First-principles data

When Sc₃Fe₂Si₃ [#63] is calculated with r2SCAN, the maximum spin polarization of the current over all directions is 0.0 %, the maximum altermagnetic spin splitting is 0.00 eV, the mean altermagnetic spin-splitting energy ⟨ΔE⟩ is 0.000 eV and the energy by which the lowest altermagnetic ordering is favored over its best non-AM competitor is -32.8 meV per magnetic atom.

When Y₃BiSe₆ [#11] is calculated with r2SCAN+D4, the calculated band-gap energy is 1.3 eV.

We ran r2SCAN on Hg2RhTaO6 [C2/m] and found that its net magnetization is 0.0 μ_B/atom.

When Ta₃Ni₂C₃ [#129] is calculated with r2SCAN, the net magnetization is 0.0 μ_B/atom.

We ran r2SCAN+U on Li₂Fe₃F₈ [#2] and found that its heat of formation is -2.7 eV atom⁻¹.

We ran r2SCANh on Mg3Cd2Te5 [C2] and found that its atomic volume is 34 A^3/atom.

We ran r2SCAN on Cs2Tl7F9 [P3] and found that its net magnetization is 0.0 μ_B/atom.

When NaP₂N₄H [#1] is calculated with HSE06, the calculated band-gap energy is 6.2 eV.

We ran r2SCAN on Rb₃NiO₃ [#12] and found that its max. atomic moment is 1.79 μ_B, its J_s is 0.00 T and its ferromagnetic stabilization energy relative to the lowest competing magnetic order is -2 meV per magnetic atom.

We ran r2SCAN+U on Magnéli phase tetravanadium heptoxide and found that its max. atomic moment is 1.43 μ_B, its J_s is 0.63 T and its ferromagnetic stabilization energy relative to the lowest competing magnetic order is 7 meV per magnetic atom.

When SrNiO₃ (strontium nickelate) [#182] (no spin) is calculated with r2SCAN, the density is 4.70 g/cm^3 and the cohesive energy of the solid is 4.88 eV atom⁻¹.

When magnesite (magnesium carbonate) [#167] is calculated with r2SCAN, the density is 3.02 g/cm^3 and the cohesive energy of the solid is 5.78 eV atom⁻¹. In the lab, it shows a density of 3.04 g/cm³ (magnesite) and a cohesive energy of 2707.7 kJ/mol (298 K).